Computed values

Q: What does LAK give for interstitial H in a stack of monoclinic HfO<sub>2</sub>(010) between TiN(001) electrodes with 7.5 extra O per nm² (in monoclinic HfO<sub>2</sub>, 8.4 Å from the outermost electrode plane at interface 1, 9.4×10¹³ cm⁻²) (remark: one site in one model; only one void was searched; not checked against measurements)?
A: The defect formation energy at the electrode Fermi level, referenced to H<sub>2</sub> molecules is 1.06 eV.

Q: What does r²SCAN give for H interstitial in a TiN(001)/amorphous Al<sub>2</sub>O<sub>3</sub>/TiN(001) stack containing 5.2 additional O per nm² (8.4 Å from the electrode's outer plane at interface 1, in the amorphous Al<sub>2</sub>O<sub>3</sub>, 8.6×10¹³ per cm²) (remark: one site in one model; a lone defect's would differ; only one void was searched; not checked against measurements)?
A: The defect formation energy at the electrode Fermi level, referenced to H<sub>2</sub> molecules is -0.17 eV.

Q: What does HSE give for V_O in TiN(001)/a-ZrO<sub>2</sub>/TiN(001) with 5.2 additional O/nm² (distance to the outermost electrode plane 7.3 Å, interface 2, in am-ZrO<sub>2</sub>, coordination 3 Zr, sheet density 8.6×10¹³ cm⁻²) (remark: one site in one model; the defect moves or rebonds away from this site; includes another atom's leaving its site; only metastable here; includes a wider rearrangement of the stack; a lone defect's would differ; not checked against measurements)?
A: The defect formation energy at the electrode Fermi level, referenced to O<sub>2</sub> molecules is 3.73 eV, the ΔE<sub>scav</sub> for this O taking an inner N site of the electrode, with the N displaced towards or into the interface, negative if favorable is 3.56 eV, the scavenging energy for moving this site's O into an existing N vacancy in the electrode (negative = favourable) is -0.61 eV and the relocation energy of oxygen from this site to the nearest interface (negative if favorable) is 2.50 eV.

Q: What does r²SCAN give for the O interstitial in an o-phase Hf<sub>0.5</sub>Zr<sub>0.5</sub>O<sub>2</sub> MIM capacitor (W(001) electrodes) (1.6 Å from the outermost electrode layer at interface 2, areal density 7.5×10¹³ cm⁻²) (remark: one site in one model; not checked against measurements)?
A: The defect formation energy at the electrode Fermi level, referenced to O<sub>2</sub> molecules is -5.00 eV.